copper(I) dicyanamide (space group Pnma, No. 62), (001) biaxial strain, ε = +2% by DFT (PBEsol) → V/N 14 Å3/atom
LiBa2O6Br (space group Fm-3m, No. 225) by DFT (PBEsol) → V/N 13 Å3/atom